DFT (r2SCAN) predicts that Si dopant at the fcc-Cu Σ7(111) twist GB (ground-state solute position, one solute per 1.16 nm² of boundary) has a nearest Cu neighbor distance of the Si solute of 2.43 Å, a Bader charge of solute Si of 0.10 e and an atomic volume of the Si solute (Voronoi) of 11.5 Å^3. DFT (r2SCAN) gives interfacial Si at coincident Cu(001)/TiN(001) (optimal segregation site, A = 0.83 nm² per solute, coincidence lattice of 13:9 surface meshes, azimuthal rotation 33.7°, TiN strained by 1.5% and 1.5%) (remark: an idealized interface, with no sites tried inside the TiN) a nearest Cu neighbor distance of the Si solute of 2.28 Å, a nearest Ti neighbor distance of the Si solute of 2.72 Å, a Bader charge of solute Si of -0.08 e and an atomic volume of the Si solute (Voronoi) of 11.4 Å^3.